{"compound": "triclinic SnAl2O5", "space_group": "P-1", "system": "ε_biax = +1.6% in the (001) plane", "method": "PBE", "energy relative to the unstrained cell [meV/atom]": 3.518, "mean in-plane stress, positive in tension [GPa]": 3.257}
{"compound": "n = 3 Ruddlesden–Popper Ti3Sr4O10", "system": "-0.8% uniaxial strain parallel to [100]", "method": "PET-OMat-S (machine-learned potential)", "energy relative to the unstrained cell [meV/atom]": 0.643, "uniaxial stress, positive in tension [GPa]": -1.969}
{"compound": "rhombohedral ZnMg6O7", "space_group": "R-3m", "system": "ε_biax = -1.2% in the (0001) plane", "method": "PET-MAD-S 1.6+D3(BJ) (machine-learned potential)", "energy relative to the unstrained cell [meV/atom]": 3.391, "mean in-plane stress, positive in tension [GPa]": -5.063}
{"compound": "cubic ZnCs4Cl6", "space_group": "Im-3m", "system": "uniaxial [001] strain of +3%, laterally clamped", "method": "PET-OMat-S (machine-learned potential)", "energy relative to the unstrained cell [meV/atom]": 1.823, "uniaxial stress, positive in tension [GPa]": 0.443}
{"compound": "SiO2", "space_group": "C2/c", "system": "-0.8% biaxial strain in the (010) plane", "method": "MACE-MPA-0 (machine-learned potential)", "energy relative to the unstrained cell [meV/atom]": 0.542, "mean in-plane stress, positive in tension [GPa]": -0.691}
{"compound": "orthorhombic ordered Ba0.5Sr0.5ZrO3", "space_group": "Pmm2", "system": "-1.2% uniaxial strain parallel to [001]", "method": "rigid-ion Morse (force field)", "remark": "doubtful", "energy relative to the unstrained cell [meV/atom]": 2.489, "uniaxial stress, positive in tension [GPa]": -4.666}
{"compound": "ReTiS4", "system": "two-dimensional (2D) nanosheet, biaxially strained in plane by -0.75%", "method": "CHGNet 0.3.0 (machine-learned potential)", "energy relative to the unstrained cell [meV/atom]": 1.546, "mean in-plane stress, positive in tension [N/m]": -0.705}
{"compound": "Cu4AlGa3O8", "space_group": "P-3m1", "system": "+1.2% biaxial strain in the (0001) plane", "method": "PET-OMAD-S (machine-learned potential)", "energy relative to the unstrained cell [meV/atom]": 2.748, "mean in-plane stress, positive in tension [GPa]": 3.360}
{"compound": "C", "system": "two-dimensional (2D) nanosheet, biaxially strained in plane by -1.5%", "method": "PBEsol", "remark": "doubtful", "energy relative to the unstrained cell [meV/atom]": 16.32}
{"compound": "BiSbS3", "system": "two-dimensional (2D) nanosheet, biaxially strained in plane by +1.5%", "method": "SCAN", "energy relative to the unstrained cell [meV/atom]": 3.807, "mean in-plane stress, positive in tension [N/m]": 1.425}
{"compound": "tetragonal W2LaLiO8", "space_group": "I-4", "system": "-3% biaxial strain parallel to (001), zero out-of-plane strain", "method": "PBEsol", "energy relative to the unstrained cell [meV/atom]": 16.42, "mean in-plane stress, positive in tension [GPa]": -6.748}
{"compound": "TaCuS2", "space_group": "P63mc", "system": "+3% biaxial strain in the (0001) plane", "method": "PBE", "energy relative to the unstrained cell [meV/atom]": 16.94, "mean in-plane stress, positive in tension [GPa]": 5.472}
{"compound": "orthorhombic ZrAl2PbO6", "space_group": "Imm2", "system": "ε_biax = -4.5% in the (010) plane", "method": "PBEsol", "energy relative to the unstrained cell [meV/atom]": 45.83, "mean in-plane stress, positive in tension [GPa]": -15.82}
{"compound": "MoNbS3Se", "system": "two-dimensional (2D) nanosheet, biaxially strained in plane by +0.5%", "method": "SevenNet-l3i5 (machine-learned potential)", "energy relative to the unstrained cell [meV/atom]": 0.615, "mean in-plane stress, positive in tension [N/m]": 0.627}
{"compound": "monoclinic VNaS2", "space_group": "C2/m", "system": "+4.5% biaxial strain parallel to (001), zero out-of-plane strain", "method": "MACE-MPA-0 (machine-learned potential)", "energy relative to the unstrained cell [meV/atom]": 20.07, "mean in-plane stress, positive in tension [GPa]": 3.767}
{"compound": "monoclinic ZrO2", "space_group": "P21/c", "system": "+1.2% uniaxial strain along [100]", "method": "rigid-ion Morse (force field)", "energy relative to the unstrained cell [meV/atom]": 1.341, "uniaxial stress, positive in tension [GPa]": 3.054}